Calculated properties

| crystal | functional | remark | result |
|---|---|---|---|
| crystalline PtW gate on a-Al₂O₃, with 2 O/nm² at the interface | r²SCAN with HSE06 band edges | a learned potential made the glass; doubtful | Schottky barrier Φ_p 3.601 eV |
| Fd-3m La2Hf2O7(110) on Pnma Sb2S3(100) | r²SCAN+rVV10 with HSE06 band edges | - | valence band discontinuity ΔE_v (positive if higher in La₂Hf₂O₇) -1.77 eV; conduction band discontinuity ΔE_c (positive if higher in La₂Hf₂O₇) 2.35 eV |